Calculated properties

- HfZrS2Te2, Bi_Te defect (next to 2 Hf and 1 Zr) in a sheet, doped with 8.33% bismuth: HSE06 hybrid DFT calculated maximum gap around the Fermi energy 0.523 eV, calculated energy gap between occupied and unoccupied states 0.000 eV
- Hf3TiS2Se6 (C2/m, #12), sheet, 2L: DFT-LDA electron affinity χ 5.52 eV
- Cu2Al3 (P-3m1, #164), Sc_Cu defect, 1-in-18 replacement: vdW-DF2 electronic DOS in a window of about ±0.4 eV centered on the Fermi energy 0.334 states/eV per atom
- Y2Pd4Ga3Ge (P-4m2, #115), neutral Y_Pd defect (site 1 of 3), 30 atoms per supercell: DFT (PBEsol) electronic DOS in a window of about ±0.4 eV centered on the Fermi energy 0.488 states/eV per atom
- In3GaAl2N6 (R3), neutral In vacancy, 24-atom cell: HSE06 hybrid DFT calculated maximum gap around the Fermi energy 0.635 eV, calculated energy gap between occupied and unoccupied states 0.635 eV, total spin magnetic moment of the cell 3 μB, largest on-site spin moment 0.647 μB
- K3Ag3SbAs (R3m, #160): DFT (PBEsol) ΔEf -0.32 eV/atom
- B2 RuSi, Li_Ru defect, 1-in-16 replacement: r2SCAN meta-GGA ΔE_sub 1.85 eV
- Cu7Zn (Fm-3m, #225), Ga_Zn defect, 1-in-4 replacement: r2SCAN+SOC electronic DOS in a window of about ±0.4 eV centered on the Fermi energy 0.278 states/eV per atom
- Pt3AgZn2 (P4/mmm, #123), neutral V_Zn defect, 24 atoms per supercell: r2SCAN meta-GGA electronic DOS in a window of about ±0.4 eV centered on the Fermi energy 0.350 states/eV per atom
- TaRuFeAl (F-43m, #216), neutral V_Fe defect, 32 atoms per supercell: TASK (remark: doubtful: the moment doesn't fit the electron count, so bands are partly filled on this k-mesh) total spin magnetic moment of the cell 0.593 μB, largest on-site spin moment 1.081 μB
- 1T-TiSe2 (P-3m1): DFT-LDA electronic DOS in a window of about ±0.4 eV centered on the Fermi energy 0.367 states/eV per atom
- Cs2PbBr4 (C2/m), (100) surface, 18.7 Å film: HSE06 hybrid DFT electron affinity χ 2.23 eV